Simulation summary

Within r²SCAN with HSE06 band edges, Pt replacing Ta in anosovite-type Ta3N5 (8f site, 6-fold N coordination, ⟨d⟩ = 2.09 Å) (remark: spin-orbit coupling matters here, and is left out; less sure for a partly filled d or f shell; a charge may not be stable) is found to have a (3−/1−) charge transition level above the VBM of 2.11 eV and a (3−/1−) charge transition level below the CBM of 0.16 eV.

The O vacancy adjacent to Si replacing Hf in ordered Hf0.5Zr0.5O2 [Pc, monoclinic] (2Hf+1Zr-coordinated O site (mean 2.11 Å), net spin polarization 0 μB in the +2 charge state and 1 μB in the +1 charge state) was studied in HISS (remark: one charge is never the lowest (negative U); this method missed its lab check), where its (1+/2+) charge transition level above the VBM equals 4.84 eV and its (1+/2+) charge transition level below the CBM equals 1.65 eV.

A H interstitial defect adjacent to Sc replacing Hf in o-HfO2 [Pca2_1, orthorhombic] (most stable geometry for each charge state) was studied in DFT (r2SCAN) (remark: not checked against measurements), where its (2−/0) charge transition level above the VBM equals 3.46 eV, its pressure coefficient of ε(0/-2) − E_V equals 9 meV/GPa and its shift per unit pressure of the (0/-2) trap depth measured from the conduction band edge, E_C − E_T equals 2 meV/GPa.

Within DD-RSH-CAM, a Ru interstitial defect in ordered Mg0.5Zn0.5O [Pmc2_1, orthorhombic] (alloy with an ordered atomic arrangement) (remark: a lower state may be missing; less sure for a partly filled d or f shell; the host's gap may be too wide; this method missed its lab check) is found to have a (3+/4+) charge transition level above the VBM of 1.49 eV, a (3+/4+) charge transition level below the CBM of 4.24 eV, a (2+/3+) charge transition level above the VBM of 2.39 eV and a (2+/3+) charge transition level below the CBM of 3.34 eV.

Interstitial Si adjacent to a substitutional Ge dopant in diamond cubic Si [Fd-3m, cubic] (total spin moment of 1 μB in the +1 charge state and 0 μB in the 0 charge state, with a metastable structure in the +1 charge state) was studied in HISS (remark: it has rearranged away from the named sites; one charge is never the lowest (negative U); this method missed its lab check), where its (0/1+) charge transition level above the VBM equals 0.52 eV and its donor ionization energy (0/1+) equals 0.90 eV.

Se replacing O in cubic Dy2O3 was studied in hybrid DFT (HSE06) (remark: the host's gap may be too narrow; 4f levels left out), where its (2+/4+) charge transition level above the VBM equals 1.25 eV, its (2+/4+) charge transition level below the CBM equals 4.21 eV, its (0/2+) charge transition level above the VBM equals 1.89 eV, its (0/2+) charge transition level below the CBM equals 3.57 eV, its acceptor ionization energy (1−/0) equals 5.14 eV and its (1−/0) charge transition level below the CBM equals 0.32 eV.

A Ni interstitial defect in stibnite (Sb2S3) was studied in hybrid DFT (HSE06) (remark: a lower state may be missing; less sure for a partly filled d or f shell; this method missed its lab check), where its (2−/1+) charge transition level above the VBM equals 1.36 eV and its (2−/1+) charge transition level below the CBM equals 0.48 eV.

Er replacing B in cubic BAs was studied in r²SCAN with HSE06 band edges (remark: not converged with the cell's size; 4f levels left out), where its (1+/2+) charge transition level above the VBM equals 0.32 eV, its (1+/2+) charge transition level below the CBM equals 1.51 eV, its (0/1+) charge transition level above the VBM equals 0.57 eV and its donor ionization energy (0/1+) equals 1.26 eV.